DFT results

Compound	Space group	System	Functional	Remark	Result
Mg5Si	P-62m	-	WC	doubtful	DOS within ~0.2 eV of EF 0.394 states/eV per atom
stannous sulfide	Fm-3m	lattice parameters set to ZnS values	HSE06	without LO-TO splitting	highest Γ-point phonon frequency 250 cm⁻¹
Sr3HgF8	Pm-3m	-	HSE06+BSE	-	binding energy of the first direct exciton 2.001 eV; refractive index at 589 nm including excitonic effects 1.599
Zr3S2Se4	R3	at 1 GPa	rVV10	-	calculated Eg^dir 1.048 eV
lanthanum oxytelluride	I4/mmm	-	PET-OMAD-S (machine-learned potential)	without LO-TO splitting	highest Γ-point phonon frequency 361 cm⁻¹
SnTiF6	Fm-3m	-	PET-MAD-S 1.6 (machine-learned potential)	-	average volume per atom 20 A^3/atom
Ta5Ru	Cmmm	-	r²SCAN	-	average volume per atom 17 A^3/atom
W2SeS2Te	Cm	-	rVV10	-	incompressibility 50 GPa
BiSbIn2O6	R3	-	BEEF-vdW	-	polycrystalline longitudinal sound velocity 3.401 km s⁻¹; vt (polycrystal) 1.880 km s⁻¹; Debye temperature derived from elastic moduli 249.5 K
MgPb4S5	R3m	-	r²SCAN	-	lowest optical-branch frequency at the BZ center (negative for an imaginary mode) -25.33 cm⁻¹
Ga4AlInAs2Sb4	C2	-	HISS	-	average volume per atom 27 A^3/atom
SrInAs	P3m1	-	WC	-	calculated Eg^dir 0.866 eV